Computed values

6-layer WSe2 with AbA CaC AbA CaC AbA BcB stacking, sites lettered from the bottom, anions in capitals; HSE06-D3(BJ) on r²SCAN+rVV10 geometries (remark: not checked against measurements); ΔV (top vacuum − bottom vacuum) -46.5 mV; out-of-plane 2D polarization (positive upward) -0.412 pC/m
substitutionally As-doped HfS2 (P-3m1, 5.56% of S sites, 1.7×10²¹ cm⁻³), bulk layered crystal, periodic array of neutral dopants, at the undoped r2SCAN+rVV10 lattice, no spin-orbit coupling; LAK on r²SCAN+rVV10 geometries (remark: not checked against measurements; its carriers are neither clearly free nor bound); total magnetic moment per dopant 0.99 μ_B; As magnetic moment 0.29 μ_B; spin magnetic moment on the atoms coordinating As 0.07 μ_B
O vacancy complexed with NH near the o-Hf0.5Zr0.5O2(100)/a-Al2O3 heterointerface, 0.0 Å into the amorphous Al2O3 from interface 1; HSE06 (remark: one site in one model; the passivant doesn't stay bonded at the defect; this method missed its lab check); Fermi-contact term A_iso for N-14, atom of highest spin density, q = +1 23.8 MHz
non-crystalline In–Ga–Zn oxide with [In]:[Ga]:[Zn] = 2:1:1, O atom (bonded to 1 In and 2 Ga; 3.25 Å from the defect) at an O vacancy with one H 2.1 Å away (charge -1; as H on metal; the missing O was bonded to 2 In and 1 Ga; the metals nearest to the vacant site are Ga at 1.5 Å, In at 1.7 Å, In at 2.3 Å, Ga at 3.8 Å and In at 3.9 Å); HSE06 on r²SCAN geometries (remark: such values missed their lab check; a learned potential made the glass; metals trap two of the electrons, and in HSE06 such forms are almost never as stable as charge +1); C_Q (e²qQ/h) of ¹⁷O 5.12 MHz